DFT results

formula; symmetry; case; method; result
YCuS2; P212121; -; DFT-r2SCAN; "number of electrons in occupied 4d states per Y atom 1.8; number of electrons in occupied 3d states per Cu atom 9.7; mean energy of the filled copper 3d states measured from the valence band edge -1.67 eV; number of electrons in occupied 3p states per S atom 4.8; mean energy of the filled sulfur 3p states measured from the valence band edge -3.37 eV"
ordered Ba0.5Ca0.5CoF4; P-1; -; DFT-HSE06; largest sphere-integrated Co moment magnitude 2.61 μ_B
Mg6In12Sn; R-3m; -; DFT-r2SCAN; density of states at the Fermi level with spin-orbit coupling 0.45 per eV per atom
LiSc2SbO6; R3; -; DFT-r2SCAN; "unsigned quadrupole coupling constant (QCC) of Sb 15.2 MHz; highest-frequency Sb NQR line 4.56 MHz"
Nb4RhPt3; C2/m; -; DFT-r2SCAN; "avg. Bader vol. (Nb) 13.3 Å³; avg. Bader vol. (Rh) 17.0 Å³; avg. Bader vol. (Pt) 19.3 Å³"
ordered In1.5Al0.5F3; Fmmm; -; DFT-r2SCAN; "electron density-of-states effective mass 1.7 m_e; 300 K effective density of conduction-band states NC 5.8e+19 per cm³; energy separation to the next conduction band 1.78 eV; hole mass 0.71 m_e; effective hole mass for density of states calculations 1.4 m_e; VB effective density of states at 300 K 4.1e+19 per cm³"
Zr2Fe2Ni5; C2/m; -; DFT-r2SCAN; "⟨q_Bader⟩(Zr) 1.60 e; ⟨q_Bader⟩(Fe) -0.10 e; ⟨q_Bader⟩(Ni) -0.60 e"
RbPu2F7; Cmmm; -; DFT-r2SCAN; saturation magnetization 0.58 T
C15H9N3O2; P-1; -; r²SCAN+rVV10; K0 14 GPa
HfTi2Ni4As4; Pm; -; DFT-r2SCAN; "dNN(Ni–As) 2.32 angstrom; dNN(Ti–As) 2.50 angstrom; dNN(Hf–As) 2.69 angstrom"
TlNiS; P21/c; -; r²SCAN+rVV10; resistivity–mean free path product along the worst axis 678 ×10⁻¹⁶ Ω m²
Li2CeO3; Cmmm; -; DFT-r2SCAN; "number of electrons in occupied 5d states per Ce atom 1.5; mean energy of the filled cerium 5d states measured from the valence band edge -2.27 eV; number of electrons in occupied 4f states per Ce atom 0.9; mean energy of the filled cerium 4f states measured from the valence band edge -0.84 eV; number of electrons in occupied 2p states per O atom 4.9; mean energy of the filled oxygen 2p states measured from the valence band edge -1.42 eV"
CoPt12In3; P4/mmm; -; DFT-r2SCAN; "absolute value of the spin moment μS at the Co site (SOC included) 2.36 μ_B; net μ_spin (SOC) 3.24 μB per formula unit"
CuMgCr4Se8; F-43m; -; DFT-r2SCAN; "Vzz(Cu) 0.00 ×10²¹ V/m²; Vzz(Mg) 0.00 ×10²¹ V/m²; Vzz(Cr) -0.61 ×10²¹ V/m²; electric field gradient asymmetry η at the chromium nucleus 0.00; unsigned quadrupole coupling constant (QCC) of Cr 2.21 MHz; highest-frequency Cr NQR line 1.11 MHz"
CeCuOS; P4/nmm; -; DFT-r2SCAN; "convex hull distance ΔE_hull 47 meV atom⁻¹; cohesive energy 5.63 eV/atom; mass density 6.36 g/cm³"
Pt2PdGe; Fmmm; -; DFT-r2SCAN; "avg. Bader vol. (Pt) 17.1 Å³; avg. Bader vol. (Pd) 14.4 Å³; avg. Bader vol. (Ge) 11.7 Å³"
Pd6Cu2Au; Fmmm; -; DFT-r2SCAN; "unscreened Drude ħω_p 5.92 eV; minimum unscreened plasma energy over polarizations 5.70 eV; plasmonic quality factor −ε1/ε2 at 633 nm 0.72; solar energy absorption of an opaque layer 29 %; fraction of daylight transmitted by a 10-nm-thick film 26 %; spectral width of the hyperbolic regime 0.00 eV"
RuAuZn2; P4/mmm; -; DFT-r2SCAN; ΔHf -0.11 eV/atom
K2AsHF6; P1; -; DFT-r2SCAN; "number of electrons in occupied 1s states per H atom 0.3; mean energy of the filled hydrogen 1s states measured from the valence band edge -6.20 eV; number of electrons in occupied 2p states per F atom 5.6; mean energy of the filled fluorine 2p states measured from the valence band edge -3.02 eV"
HoCrBr6; C2; -; r²SCAN+U+rVV10; "electron effective mass at 7° from [101] 1.4 m_e; electron effective mass along b 4.8 m_e; electron effective mass at 6° from [10−1] 20 m_e"
Rb3SnSb3; Cm; recoil-free γ-ray resonance absorption by antimony-121; r²SCAN+rVV10; average Mössbauer isomer shift (IS) referenced to InSb -0.45 mm/s
Tl3AgI5; P-62c; -; r²SCAN+rVV10; "Vzz(Ag) 1.24 ×10²¹ V/m²; electric field gradient asymmetry η at the silver nucleus 0.00"
SmPS4; I41/acd; -; DFT-r2SCAN; "Pugh's ratio B/G 1.84; longitudinal sound velocity 4.50 km/s; sound velocity vT (shear mode) 2.53 km/s; mean acoustic wave velocity 2.81 km/s; θD 292 K; κph,min 0.64 W/m·K"
YNb2Fe2; I4/mmm; -; DFT-r2SCAN; "unscreened Drude ħω_p 3.29 eV; minimum unscreened plasma energy over polarizations 2.67 eV; energy of the lowest-lying plasmon 14.98 eV; solar energy absorption of an opaque layer 43 %; fraction of daylight transmitted by a 10-nm-thick film 17 %; spectral width of the hyperbolic regime 0.00 eV"
K3CuMg2F9; C2/m; -; DFT-HSE06; largest sphere-integrated Cu moment magnitude 0.84 μ_B
HfNiGa2; Cmcm; -; DFT-r2SCAN; "ωp 3.76 eV; square root of the mean-square Fermi velocity 4.17 ×10⁵ m/s; ρλ 16.9 ×10⁻¹⁶ Ω m²; ωp,min 3.25 eV; Drude plasma energy (maximum over directions) 4.25 eV; product of resistivity and electron mean free path along the most favourable axis 13.0 ×10⁻¹⁶ Ω m²"
YZrRhIr; P4mm; -; DFT-r2SCAN; "⟨q_Bader⟩(Y) 1.64 e; ⟨q_Bader⟩(Zr) 1.72 e; ⟨q_Bader⟩(Rh) -1.56 e; ⟨q_Bader⟩(Ir) -1.80 e"
Fe3GaAl; R-3m; -; DFT-r2SCAN; "minimum Fe–Fe interatomic distance 2.49 angstrom; dNN(Fe–Al) 2.51 angstrom; dNN(Fe–Ga) 2.52 angstrom"
YPt2Zn5; Immm; -; DFT-r2SCAN; "spectral width of the hyperbolic regime 0.00 eV; average interband contribution to Im(ε) in the 800–2500 nm range 51"
Ca2Ag4ZnAl3; P-4m2; -; DFT-r2SCAN; "ε1 at 633 nm -17; ε″(633 nm) 10"
Hg3Sb2At2; P-1; -; r²SCAN+rVV10; "number of electrons in occupied 5d states per Hg atom 9.9; mean energy of the filled mercury 5d states measured from the valence band edge -6.91 eV; number of electrons in occupied 5s states per Sb atom 1.9; mean energy of the filled antimony 5s states measured from the valence band edge -8.86 eV; number of electrons in occupied 5p states per Sb atom 3.6; mean energy of the filled antimony 5p states measured from the valence band edge -2.37 eV"
Zn2Fe3VO8; C2/m; -; r²SCAN+U; "electron effective mass along b 1.2 m_e; effective electron mass in the a direction 3.2 m_e"